First-principles data

HBr on the bare ZrN(100) surface, coverage 0.73 per nm², reacted: split into Br (on Zr) and H (on Zr), 1 Br-H bond opened; r²SCAN+rVV10 (remark: the program warned about an electronic state); Bader net charge of the original adsorbate: -1.35 e; adsorbate-induced work-function shift, Δφ: 1.25 eV